When Ga-doped wurtzite Al0.67Sc0.33N with Ga on 8.33% of cation sites (stress-free, one quasi-random Al28Sc16Ga4N48 cell) is calculated with LDA (remark: the same calculation in r2SCAN+rVV10 missed its lab check), the ε_xx^∞ (x ⊥ c) is 5.45 and the high-frequency dielectric constant parallel to the c axis is 5.75. When In-doped wurtzite GaN with In on 8.33% of cation sites ((0001) film at +2% biaxial strain, one quasi-random Ga44In4N48 cell) is calculated with LDA (remark: the same calculation in r2SCAN+rVV10 missed its lab check), the ε_xx^∞ (x ⊥ c) is 6.05 and the high-frequency dielectric constant parallel to the c axis is 6.07.